When a surface Cu atom (bonded to O, and to Cl of the adsorbate; 0.8 Å below the adsorbate-free surface's top heavy atom; one of 2 alike) beside reacted Si2Cl6 (split into Cl4Si2 (on Cu and O) and 2 × Cl (on Cu)) on pristine Cu$_2$O(111) (adsorbed at an areal density of 0.81/nm²) is calculated with r2SCAN ΔSCF on r2SCAN+rVV10 geometries (remark: its lab check passed, but had no case like this; another termination may be more stable; the surface is metastable, as it has a lower form; other products may be lower; less sure for a transition metal in a compound), the copper 2p3/2 core-electron binding energy shift (ΔCEBE) from the same level in the substrate is 0.09 eV, the Cu 2p3/2 XPS shift due to initial-state effects, measured from the substrate's own peak is -0.22 eV and the final-state (screening) contribution to the Cu 2p3/2 binding energy shift from the substrate line is 0.31 eV.

We ran PBEsol ΔSCF on r2SCAN+rVV10 geometries on a Cu atom (in C5HCuF6O2; bonded to 2 O, and to O of the surface) of the adsorbed product of the step O-H* + Cu(hfac)2 → O-Cu(hfac)* + Hhfac on α-cristobalite SiO$_2$(101) with 4.9 Q³ silanols/nm² (adsorbed at an areal density of 0.61/nm²) (remark: not checked against measurements; the product may have lower forms; less sure, as electrons probably drifted into a level that the hole pulls down; about the mean of a spin-split line; functionals disagree widely; less sure for a transition metal in a compound) and found that its core-level Cu 2p3/2 binding-energy shift (relative to Cu bonded to 2 O and 2 C in gaseous Cu(hfac)(vtms)) is -0.32 eV.